antiperovskite Cr3PtN by SevenNet-0 (machine-learned potential) (remark: not the ground state) -> lowest zone-centre optic mode frequency (negative when imaginary) 86.33 cm^-1
MoBr6 (space group R-3), at 4 GPa by r2SCAN+rVV10 -> lowest zone-centre optic mode frequency (negative when imaginary) 69.39 cm^-1